Within HSE06 on r2SCAN geometries, an added Na atom in a-SiCN:H (H content 39 at.%) (charge state q = 0, lowest-energy site per supercell, averaged over supercells) (remark: not checked against measurements; the glass is a bond-switching model; charge or spin leaves the guest in some cells; the glass settled further in some cells) is found to have an incorporation energy relative to an isolated Na atom of -0.31 eV.

The reaction Zr* + PMe3(g) → Zr(PMe3)* at a top Zr atom (originally bonded to 6 F) on (-111)-oriented β-ZrF4 surface (1.80 nm² slab cell) was studied in rev-vdW-DF2//r2SCAN+rVV10 (remark: not checked against measurements; a state may be metastable), where its energy change on ligand uptake equals -1.03 eV.

gaseous CuF(OH)⁺ (triplet, cation of: fluoro(hydroxo)copper) was studied in B2GP-PLYP-D3(BJ)//ωB97X-D3(BJ) (remark: the singlet is spin-contaminated, so the true gap is probably about twice this; a ground state's spin is unsure), where its singlet–triplet electronic energy gap (E_S − E_T) equals 0.03 eV.

The vacancy-gallium pair (Vac_Si–Ga_Si) in c-Si (charge 0, spin 1/2, about Cs symmetry, nucleus: Si with 4 Si at 2.35 to 2.36 Å, 3.83 Å from the atom with the most spin, mean of 2 alike) was studied in HSE, where its net spin within the atom's Voronoi cell equals 0.036 electrons, its atomic s spin population ρ_s (PAW sphere) equals 0.003 electrons, its p-projected spin magnetization within the atom's PAW sphere equals 0.013 electrons and its d-projected spin magnetization within the atom's PAW sphere equals 0.001 electrons.